Ti$_2$Al$_5$Si (P4/mmm, no. 123); r²SCAN; bulk modulus: 120 GPa
NbCoAs (Pnma, no. 62); GGA-PBE; bulk modulus: 207 GPa
Pb6Mg2Ge11O30 (P3); r²SCAN+rVV10; bulk modulus: 60 GPa
Zr$_3$Be$_4$Te (P$\bar{6}$m2, no. 187); r²SCAN; bulk modulus: 113 GPa